SrNi2Ga2O7 in C2/c | PBE+U | formation energy from the elements -1.8 eV atom⁻¹
BaSrRu2O6 in Imm2, (001) biaxial strain, ε = +2% | LDA | volume per atom 12 A^3/atom
LiCr2InF8 in I422 | GGA-PBEsol | highest spin moment of any atom 3.430 μB
TaNbAs2P2 in Cm, +1% uniaxial strain along [001] | GGA-PBEsol | theoretical bandgap 0.0 eV
NbMoSe4 in P-6m2 | LDA | density of states N(E) averaged over approximately E_F ± 0.2 eV 0.474 states/eV per atom
ZnO, two-dimensional crystal | GGA-PBE | ionization potential (IP) 4.3 eV
Mn6PtNiN2 in P4/mmm, +2.4% (001) biaxial strain, out-of-plane dimension fixed | LDA | density of states N(E) averaged over approximately E_F ± 0.2 eV 1.252 states/eV per atom | average of the two in-plane principal stresses (tension taken as positive) 17.42 GPa
ordered Si0.5Ge0.25Sn0.25 in Pm, (010) biaxial strain, ε = +4.5% | PET-MAD-S 1.6 (machine-learned potential) | volume per atom 26 A^3/atom
YScAlN3 in I4mm | GGA-PBEsol | crystal density 4.815 g/cm^3 | average nearest-neighbor distance 2.063 Å | lattice parameter along the a axis 3.234 Å | c 13.38 Å | ⟨d_NN⟩ (Al site, 6-fold coordination) 2.205 Å
GePb4 in R-3m | GGA-PBE (remark: without LO-TO splitting) | top zone-centre optical mode 153 cm-1
LaFe9Ga4B in I4/mcm | GGA-PBE | highest spin moment of any atom 2.230 μB
TaPtSe4 in C2/m, external pressure of 3 GPa | PBE+D3(BJ) | density of states N(E) averaged over approximately E_F ± 0.2 eV 0.566 states/eV per atom
paraelectric LiNbO3 in R-3c, +1.5% biaxial strain in the (0001) plane | rev-vdW-DF2 | theoretical bandgap 2.4 eV [observed: unstrained LiNbO3 (R3c): band gap 4.0 eV (approximate)]
Hg2ZnTe3 in C2 | r²SCAN | formation energy from the elements -0.2 eV atom⁻¹
Ta3NbCr2N6 in Pm, magnetic moments reversed on every other (001) plane | r²SCAN | magnetic moment 0.0 μ_B/atom
TiSiC2 in P3m1 | GW (G0W0 from PBE) | theoretical bandgap 1.3 eV